formula & symmetry & system & method & remark & result \\
\hline
Si₃C₂Ge(100) surface & Pmn2₁ & 4.7 Å thick & DFT (LDA) & - & density of states within about 0.2 eV of the Fermi energy 0.361 states/eV per atom \\
Sn₂Al₃CoLa₃ & P6̄2m & - & DFT-HSE06 & - & density of states within about 0.2 eV of the Fermi energy 0.252 states/eV per atom \\
Nb6NiCu & I4/mmm & neutral Cu vacancy, 32-atom cell, from the pure elements & DFT-r2SCAN & - & ΔEf 1.57 eV \\
PdNbSi & Pnma & - & DFT-PBEsol & - & density of states within about 0.4 eV of the Fermi energy 0.569 states/eV per atom \\
Zn₃MgSe₂Te₂ & Pmm2 & - & optPBE-vdW & - & computed VBM–CBM gap 1.03 eV \\
Fe3GaAl & R-3m & (10-11) surface, 12.5 Å film & DFT-r2SCAN & doubtful & surface energy γ 1.80 J/m² \\
CoMn₂Sb & F4̄3m & neutral Mn_Sb defect, supercell size: 32 atoms & DFT-r2SCAN & doubtful: the cell may not be fully relaxed & average displacement of first-nearest-neighbor atoms away from the defect site -0.091 angstrom; largest atomic shift in the host crystal 0.127 angstrom \\
Fe₃V₂S₄ & Cm & - & DFT-r2SCAN & doubtful & total magnetic moment per atom 0.71 μ_B/atom \\